Sr2TiNbO6 (P4/mmm) was studied in optB88-vdW, where its N(E) within ~0.2 eV of EF equals 0.196 states/eV per atom.
SiO2 (P6222) was studied in DFT (PBEsol), where its ΔE (vs. P41212 phase) equals 6.93 meV atom⁻¹.